Calculated properties

Within r2SCAN, BaF2SSr (P3m1) is found to have a magnetic moment of 0.00 μB per atom.

the (131) PdSn6Y2 surface (Cmmm) was studied in r2SCAN, where its surface energy equals 0.85 J/m².

the (20-1) Eu4N4Zr surface (C2/m) was studied in r2SCAN, where its surface energy equals 0.71 J/m².

the (221) CaPt2Sn3 surface (Pn-3m) was studied in PBEsol, where its surface energy equals 0.89 J/m².

CMoRe (P63mc) was studied in r2SCAN, where its calculated band gap equals 0.00 eV.

Within r2SCAN, the (10-10) Bi3Pd2 surface (P63/mmc) is found to have a work function of 4.23 eV.

the (10-11) AlH3NO4P surface (P3) was studied in r2SCAN+rVV10 (remark: may be polar), where its surface energy equals 1.10 J/m².

Within HSEsol, Mg11Hg4GeTe16 (Pmm2) is found to have a calculated least direct gap of 1.79 eV, a calculated band gap with spin-orbit coupling of 0.79 eV, a density of 4.93 g/cm³ and an energy above competing phases of 36 meV/atom.

Within r2SCAN+rVV10, Nb3O22S4V (P2) is found to have a calculated band gap of 1.68 eV.

Within r2SCAN, C4ReTi2W (P-6m2) (without spin polarization) is found to have a formation energy of -0.47 eV per atom.

HfTe2 (P-3c1) was studied in r2SCAN+D4, where its density equals 7.20 g/cm³, its energy above competing phases equals 17 meV/atom and its states at Fermi level equals 0.08 per eV per atom.

Within the study of a defect (r2SCAN, against HSE06's band edges, with one trapped carrier's self-interaction removed), a tin substitutional on antimony (Sn(Sb)) in CsSbSe2 (C2/c) is found to have a dopant's formation energy in mid-gap of 0.77 eV.

Within r2SCAN, F4Rb5Sn (I-4) is found to have a volume of 26.6 Å³ per atom.

Br4RuSc3 (I41/a) was studied in r2SCAN+rVV10, where its largest atomic moment equals 0.11 μB, its magnetisation equals 0.03 T, its size of the spin polarisation at Fermi level equals 68 % and its lead of parallel spins over the best other order equals 5 meV per magnetic atom.

Within r2SCAN, ThCo2Sn (Fm-3m) is found to have a magnetic moment of 0.53 μB per atom.

Within HSE06+D3, LiAlTe2 (Pna21) is found to have a calculated least direct gap of 3.27 eV and a density of 4.28 g/cm³.

Within r2SCAN, CsN5Zr4 (R-3m) is found to have a density of 6.65 g/cm³, a cohesive energy of 6.36 eV/atom and a states at Fermi level of 0.20 per eV per atom.

Ag23HgO32P7Pb (P1) was studied in r2SCANh, where its formation energy equals -1.13 eV per atom.

As3LaO9 (C2221) was studied in r2SCAN, where its volume equals 15.6 Å³ per atom.

A hydrogen interstitial (H(i)) in rhombohedral AlNdO3 was studied in r2SCAN (remark: 4f moments left out), where its volume that one added H atom takes up equals 3.8 Å³ and its change of the cell's net moment with one H atom added equals 0.00 μB.

Bi2Cu4Ni12PbZn6 (P4/mmm) was studied in r2SCAN, where its magnetic moment equals 0.00 μB per atom.

Within r2SCAN+rVV10, the (001) surface of KNaNi2Rh2AlSi3 (P4mm) (no spin) is found to have a surface energy of 0.22 J/m².

Within r2SCAN+rVV10, BaHf4Se12Y2 (P-31m) is found to have a bulk modulus of 34 GPa.

MoNbO4 (P2/c) was studied in r2SCAN, where its largest atomic moment equals 1.47 μB, its magnetisation equals 0.00 T and its lead of parallel spins over the best other order equals -157.4 meV per magnetic atom.

Within HSE06, Ca6Ga18InLa5O6S36 (P1) is found to have a calculated band gap of 2.70 eV.

Within HSE06, GaHgLiS3 (Cc) is found to have a volume of 21.9 Å³ per atom.

Within the study of doping limits (r2SCAN+rVV10, against HSE06's band edges), Ca3PbS6Sr2 (C2/m) is found to have a p-type doping limit above the valence-band top of 0.07 eV and a n-type doping limit below the conduction-band bottom of 0.83 eV.

Within r2SCAN+U, Mn2ScNbO6 (R3) is found to have a shear modulus of 75 GPa and a Young's modulus of 196 GPa.

Mg on Sc's site in YSc3O6 (Ia-3) was studied in r2SCAN, against HSE06's band edges, where its defect's deepest level, from the nearer band edge equals 1.07 eV and its defect's acceptor level, above the valence-band top equals 1.07 eV.

Within r2SCAN, PdY2 (Pnma) is found to have a density of 6.16 g/cm³, an energy above competing phases of 5 meV/atom, a cohesive energy of 4.74 eV/atom and a states at Fermi level of 1.07 per eV per atom.

Within r2SCAN, AlGa4Ir6Zn (P4mm) is found to have a density of 15.40 g/cm³, an energy above competing phases of 13 meV/atom, a cohesive energy of 5.47 eV/atom and a states at Fermi level of 0.16 per eV per atom.

Within r2SCAN, the (21-30) Ir2RuZn9 surface (P63/mmc) is found to have a work function of 4.41 eV.